Co adatom on pseudomorphic 2 ML Ag/Pt(111); transition-state theory on PBEsol (remark: not checked against measurements; the added element's arrangement is assumed; only a scale, as the barrier is under 3 kT); rate per path of hopping in the easiest direction (25 °C): 2.5e+11 s⁻¹; rate per path of hopping in the easiest direction (100 °C): 3.9e+11 s⁻¹; rate per path of hopping in the easiest direction (250 °C): 6.4e+11 s⁻¹; rate per path of hopping in the easiest direction (400 °C): 8.4e+11 s⁻¹
a single Na adatom on Rh(100); transition-state theory on RPBE with r²SCAN+rVV10's prefactor (remark: the same calculation in r2SCAN+rVV10 missed its lab check on barriers); rate per path of hopping in the easiest direction (25 °C): 2.4e+10 s⁻¹; rate per path of hopping in the easiest direction (100 °C): 5.9e+10 s⁻¹
isolated nickel adatom on the (111) surface of gold subjected to 3% tensile biaxial strain; transition-state theory on PBEsol with r²SCAN+rVV10's prefactor (remark: not checked against measurements; functionals disagree on its spin; only a scale, as the barrier is under 3 kT); rate per path of hopping in the easiest direction (400 °C): 2e+11 s⁻¹
a single Sn adatom on monolayer h-BN; transition-state theory on HSE06//r²SCAN+rVV10 with r²SCAN+rVV10's prefactor (remark: the same calculation in r2SCAN+rVV10 missed its lab check on barriers; only a scale, as the barrier is under 3 kT); rate per path of hopping in the easiest direction (400 °C): 1.7e+11 s⁻¹
Ir adatom on Pd(111); transition-state theory on RPBE with PBEsol's prefactor (remark: the same calculation in r2SCAN+rVV10 missed its lab check on barriers; the slab's magnetism may be an artefact; only a scale, as the barrier is under 3 kT); rate per path of hopping in the easiest direction (250 °C): 2e+11 s⁻¹; rate per path of hopping in the easiest direction (400 °C): 3.4e+11 s⁻¹
isolated In atom adsorbed on the basal plane of single-layer 1T-ZrS$_{2}$; transition-state theory on PBEsol with r²SCAN+rVV10's prefactor (remark: the same calculation in r2SCAN+rVV10 missed its lab check on barriers; only a scale, as the barrier is under 3 kT); rate per path of hopping in the easiest direction (400 °C): 9.7e+10 s⁻¹
W monomer on Ru(0001) with a quarter of the first-layer atoms replaced by Au; transition-state theory on PBEsol with r²SCAN+rVV10's prefactor (remark: not checked against measurements; the added element's arrangement is assumed); rate per path of hopping in the easiest direction (25 °C): 1.7e-23 s⁻¹; rate per path of hopping in the easiest direction (100 °C): 2e-16 s⁻¹; rate per path of hopping in the easiest direction (250 °C): 2.2e-08 s⁻¹; rate per path of hopping in the easiest direction (400 °C): 0.00065 s⁻¹
In adatom on Ag(111); transition-state theory on PBEsol with r²SCAN+rVV10's prefactor (remark: the same calculation in r2SCAN+rVV10 missed its lab check on barriers; only a scale, as the barrier is under 3 kT); rate per path of hopping in the easiest direction (25 °C): 1.6e+11 s⁻¹; rate per path of hopping in the easiest direction (100 °C): 2.2e+11 s⁻¹; rate per path of hopping in the easiest direction (250 °C): 3.2e+11 s⁻¹; rate per path of hopping in the easiest direction (400 °C): 3.9e+11 s⁻¹
a single W adatom on Al(111) with Ag in a quarter of its top layer; transition-state theory on PBEsol (remark: not checked against measurements; the adatom is metastable, as it's lower once it enters or rearranges the surface; functionals disagree on its spin; the added element's arrangement is assumed; the prefactor is assumed, and may be tenfold off); rate per path of hopping in the easiest direction (25 °C): 2.2e+09 s⁻¹; rate per path of hopping in the easiest direction (100 °C): 1.4e+10 s⁻¹; rate per path of hopping in the easiest direction (250 °C): 1.2e+11 s⁻¹; rate per path of hopping in the easiest direction (400 °C): 4.2e+11 s⁻¹
W monomer on Cu(111) with a quarter of the first-layer atoms replaced by Ti; transition-state theory on r²SCAN+rVV10 (remark: not checked against measurements; the adatom is metastable, as it's lower once it enters or rearranges the surface; the added element's arrangement is assumed); rate per path of hopping in the easiest direction (25 °C): 3.2e+10 s⁻¹
N_1 on clean TiC(100); transition-state theory on rev-vdW-DF2 with r²SCAN+rVV10's prefactor (remark: the same calculation in r2SCAN+rVV10 missed its lab check on barriers); rate per path of hopping in the easiest direction (25 °C): 7.2 s⁻¹; rate per path of hopping in the easiest direction (100 °C): 1700 s⁻¹; rate per path of hopping in the easiest direction (250 °C): 900000 s⁻¹; rate per path of hopping in the easiest direction (400 °C): 2.9e+07 s⁻¹
Ge adatom on Os(0001); transition-state theory on PBEsol with r²SCAN+rVV10's prefactor (remark: the same calculation in r2SCAN+rVV10 missed its lab check on barriers); rate per path of hopping in the easiest direction (25 °C): 1.8e+08 s⁻¹; rate per path of hopping in the easiest direction (100 °C): 1.2e+09 s⁻¹; rate per path of hopping in the easiest direction (250 °C): 1.2e+10 s⁻¹; rate per path of hopping in the easiest direction (400 °C): 4e+10 s⁻¹